First-principles data

crystal & space group & case & theory & remark & result \\
\hline
PtNi3Si4 & R3 & (0001) biaxial strain, ε = -1.5% & DFT-PBEsol & - & density of states N(E) averaged over approximately EF ± 0.2 eV 0.390 states/eV per atom; strain energy Es 3.340 meV/atom; average in-plane stress (σxx + σyy)/2 (tensile > 0) -3.011 GPa \\
MnCo2Pd & P4mm & - & DFT (LDA) & doubtful: it relaxed to a cell whose proportions differ from the given one's by over 8% & density of states N(E) averaged over approximately EF ± 0.2 eV 1.385 states/eV per atom; average vF 2.592 10⁵ m/s; electron spin polarization in an energy window around EF -32.85 %; highest spin magnetic moment among all atomic sites 1.515 μ_B \\